Computed values

With PET-OMat-S (machine-learned potential), we obtain for ZrAlFe3Co (R3m, #160) (remark: not the ground state) an atomic volume of 13.2 Å³ per atom.